amorphous silicon barium oxide (Ba/(Si+Ba) = 0.34) by r2SCAN+rVV10 (remark: a learned potential made the glass) -> high-frequency dielectric constant ε∞ 2.61, total static dielectric constant 8.72
a-SiBON (23.7 at.% Si, 17.1 at.% B, 31.4 at.% O and 27.8 at.% N) by r2SCAN+rVV10 (remark: a learned potential made the glass) -> high-frequency dielectric constant ε∞ 2.88, total static dielectric constant 5.28